{"formula": "Ag2Pb2BrCl5", "sg": "Cm, No. 8", "xc": "PET-MAD-S 1.6 (machine-learned potential)", "transverse speed of sound in a polycrystal [km/s]": 0.792, "elastic Debye temperature [K]": 83.42}
{"formula": "V2Mn3Al", "sg": "P4/mmm, No. 123", "xc": "DFT (PBEsol)", "transverse speed of sound in a polycrystal [km/s]": 3.840, "elastic Debye temperature [K]": 561.6}
{"formula": "MgPb4Te3SSe", "sg": "Cm", "xc": "PET-OMAD-S (machine-learned potential)", "transverse speed of sound in a polycrystal [km/s]": 1.661, "elastic Debye temperature [K]": 179.3}
{"formula": "Rb4Sn3GeSb2Bi2", "sg": "Cm, No. 8", "xc": "PET-OMat-S+D3(BJ) (machine-learned potential)", "transverse speed of sound in a polycrystal [km/s]": 1.479, "elastic Debye temperature [K]": 146.0}
{"formula": "Hf3Mo", "sg": "Immm", "xc": "HSE06 hybrid DFT", "transverse speed of sound in a polycrystal [km/s]": 2.281, "elastic Debye temperature [K]": 275.8}
{"formula": "ordered In0.25Ga0.75Sb", "sg": "Pmm2, No. 25", "xc": "SevenNet-0 (machine-learned potential)", "transverse speed of sound in a polycrystal [km/s]": 1.643, "elastic Debye temperature [K]": 173.5}
{"formula": "Mn2GaBi3", "sg": "P-4m2, No. 115", "xc": "DFT (PBEsol)", "transverse speed of sound in a polycrystal [km/s]": 1.617, "elastic Debye temperature [K]": 193.4}
{"formula": "La2Ag4Zn3In", "sg": "Amm2, No. 38", "xc": "r2SCAN meta-GGA", "transverse speed of sound in a polycrystal [km/s]": 1.121, "elastic Debye temperature [K]": 135.8}
{"formula": "Mg6Ga3SiGe2", "sg": "C2, No. 5", "xc": "PET-OMat-S (machine-learned potential)", "transverse speed of sound in a polycrystal [km/s]": 2.391, "elastic Debye temperature [K]": 293.7}
{"formula": "YIn2AlN4", "sg": "Pm, No. 6", "xc": "DFT (PBEsol)", "transverse speed of sound in a polycrystal [km/s]": 2.942, "elastic Debye temperature [K]": 402.8}
{"formula": "Pd5PtAg2", "sg": "Immm", "xc": "PET-MAD-S 1.6 (machine-learned potential)", "transverse speed of sound in a polycrystal [km/s]": 2.005, "elastic Debye temperature [K]": 269.6}
{"formula": "Ta2VFeCo2", "sg": "C2/m, No. 12", "xc": "PET-OMat-S (machine-learned potential)", "transverse speed of sound in a polycrystal [km/s]": 2.699, "elastic Debye temperature [K]": 379.8}
{"formula": "WMoRhPt", "sg": "Pmmm", "xc": "r2SCAN meta-GGA", "transverse speed of sound in a polycrystal [km/s]": 3.197, "elastic Debye temperature [K]": 430.3}
{"formula": "Ga4P2AsSb", "sg": "P-4m2, No. 115", "xc": "DFT (PBEsol)", "transverse speed of sound in a polycrystal [km/s]": 2.958, "elastic Debye temperature [K]": 345.3}
{"formula": "WPd2", "sg": "Immm, No. 71", "xc": "r2SCAN meta-GGA", "transverse speed of sound in a polycrystal [km/s]": 2.772, "elastic Debye temperature [K]": 375.1}
{"formula": "RbAuH2I4", "sg": "I222, No. 23", "xc": "DFT (PBEsol)", "transverse speed of sound in a polycrystal [km/s]": 1.016, "elastic Debye temperature [K]": 105.6}
{"formula": "PbSi5C6", "sg": "Pmm2, No. 25", "xc": "GFN1-xTB (tight binding)", "transverse speed of sound in a polycrystal [km/s]": 4.999, "elastic Debye temperature [K]": 719.6}
{"formula": "Cs2Rb2TlBr5", "sg": "C2, No. 5", "xc": "HSE06 hybrid DFT", "transverse speed of sound in a polycrystal [km/s]": 1.222, "elastic Debye temperature [K]": 114.3}
{"formula": "BeCd2S2Se", "sg": "Imm2, No. 44", "xc": "r2SCAN meta-GGA", "transverse speed of sound in a polycrystal [km/s]": 2.258, "elastic Debye temperature [K]": 267.9}
{"formula": "Y4Ga3Si", "sg": "Cm, No. 8", "xc": "PET-OMat-S (machine-learned potential)", "transverse speed of sound in a polycrystal [km/s]": 2.974, "elastic Debye temperature [K]": 342.4}
{"formula": "CaGeTeSe", "sg": "P2/m, No. 10", "xc": "DFT (PBEsol)", "transverse speed of sound in a polycrystal [km/s]": 2.532, "elastic Debye temperature [K]": 280.7}
{"formula": "In3CrNi2O6", "sg": "C2/m", "xc": "PET-OMat-S (machine-learned potential)", "transverse speed of sound in a polycrystal [km/s]": 2.815, "elastic Debye temperature [K]": 396.6}
{"formula": "LuYTa2O8", "sg": "P2, No. 3", "xc": "HSE06 hybrid DFT", "transverse speed of sound in a polycrystal [km/s]": 2.820, "elastic Debye temperature [K]": 406.2}
{"formula": "Mg3Hf2ZrNi6", "sg": "Immm, No. 71", "xc": "PET-OMat-S (machine-learned potential)", "transverse speed of sound in a polycrystal [km/s]": 2.511, "elastic Debye temperature [K]": 339.5}
{"formula": "MgAl2Se2S2", "sg": "P2, No. 3", "xc": "PET-MAD-S 1.6+D3(BJ) (machine-learned potential)", "transverse speed of sound in a polycrystal [km/s]": 2.872, "elastic Debye temperature [K]": 334.7}
{"formula": "Hg3PbS4", "sg": "P-43m, No. 215", "xc": "DFT-LDA", "transverse speed of sound in a polycrystal [km/s]": 0.847, "elastic Debye temperature [K]": 95.89}
{"formula": "FeRuSi2", "sg": "P4/mmm, No. 123", "xc": "r2SCAN meta-GGA", "transverse speed of sound in a polycrystal [km/s]": 3.858, "elastic Debye temperature [K]": 570.4}
{"formula": "Be2CdZnSe4", "sg": "Amm2, No. 38", "xc": "DFT (PBEsol)", "transverse speed of sound in a polycrystal [km/s]": 2.460, "elastic Debye temperature [K]": 297.6}
{"formula": "SrScCuTe3", "sg": "Cmcm, No. 63", "xc": "r2SCAN meta-GGA", "transverse speed of sound in a polycrystal [km/s]": 1.829, "elastic Debye temperature [K]": 200.3}
{"formula": "SrCa2O3", "sg": "Immm", "xc": "DFT (PBEsol)", "transverse speed of sound in a polycrystal [km/s]": 2.644, "elastic Debye temperature [K]": 355.5}
{"formula": "CuAgAl2S2Se2", "sg": "P1", "xc": "DFT (PBEsol)", "transverse speed of sound in a polycrystal [km/s]": 2.399, "elastic Debye temperature [K]": 291.4}
{"formula": "Y6InAgZn4", "sg": "I4/mmm, No. 139", "xc": "PET-MAD-S 1.6 (machine-learned potential)", "transverse speed of sound in a polycrystal [km/s]": 2.292, "elastic Debye temperature [K]": 265.7}